Calculated properties

MgPb4SeTe4 in Imm2, in the MgHg4SeTe4 lattice by r²SCAN → mean nearest-neighbor separation 2.761 Å, mean distance between the lead site and the 4 closest atoms 2.896 Å
YCuS2 in P3m1 by PET-OMAD-S (machine-learned potential) → formation enthalpy -1.4 eV atom⁻¹
Mo2Al in Fmmm by r²SCAN+SOC → DOS within ~0.2 eV of E_F 0.589 states/eV per atom, mean Fermi speed 5.648 10⁵ m/s
Al5N3PAs in Imm2 by revTPSS → theoretical electronic band gap 0.0 eV